Calculated properties

Compound; Symmetry; Theory; Remark; Enthalpy of mixing ΔH_mix from the C2/m end members YSc2In2N5 and YSc2Al2N5 [meV per atom]
InAl3Sc4Y2N10; C2/m, no. 12; LDA; doubtful: it includes the strain energy of another functional's geometry; 7.649